{"formula": "chalcopyrite SnBeAs2", "sg": "I-42d, no. 122", "xc": "DD-RSH-CAM with spin-orbit coupling", "calculated DD-RSH-CAM Eg(min. direct) − Eg(fundamental) [eV]": 0.18}
{"formula": "thallium pyrovanadate", "sg": "P-3m1, no. 164", "xc": "DD-RSH-CAM with spin-orbit coupling", "calculated DD-RSH-CAM Eg(min. direct) − Eg(fundamental) [eV]": 0.02}
{"formula": "In3GaO6", "sg": "R-3", "xc": "DD-RSH-CAM with spin-orbit coupling", "calculated DD-RSH-CAM Eg(min. direct) − Eg(fundamental) [eV]": 0.09}
{"formula": "AlZnON", "sg": "Pca21, no. 29", "xc": "DD-RSH-CAM with spin-orbit coupling", "calculated DD-RSH-CAM Eg(min. direct) − Eg(fundamental) [eV]": 0.00}
{"formula": "zinc-blende magnesium selenide", "xc": "DD-RSH-CAM with spin-orbit coupling", "calculated DD-RSH-CAM Eg(min. direct) − Eg(fundamental) [eV]": 0.00}
{"formula": "SnAl2O5", "sg": "Cmcm, no. 63", "xc": "DD-RSH-CAM with spin-orbit coupling", "calculated DD-RSH-CAM Eg(min. direct) − Eg(fundamental) [eV]": 0.20}